{"compound": "(201)-oriented monoclinic Bi4Cs5 surface", "space_group": "No. 12", "method": "r2SCAN+rVV10", "surface energy [J/m²]": 0.26}